SrAuIn (#62) by r²SCAN → average DOS within approximately ±0.4 eV of the Fermi level 0.463 states/eV per atom, G_Hill 20.67 GPa, modulus of elasticity (Hill average) 55.10 GPa, VRH Poisson's ratio 0.333, isotropic aggregate VP 3.133 km/s, transverse sound velocity vt of the polycrystalline aggregate 1.568 km/s
BAl6N6Sb (#160) by r²SCAN → average DOS within approximately ±0.4 eV of the Fermi level 0.069 states/eV per atom